Computed values

Calculations on a film of F-43m BN(110) on P-4m2 AlInP2(100) [zincblende (110)] with r2SCAN+rVV10 with HSE06 band edges yield a band offset VBM(BN) − VBM(AlInP2) of -2.22 eV and a band offset CBM(BN) − CBM(AlInP2) of 1.38 eV.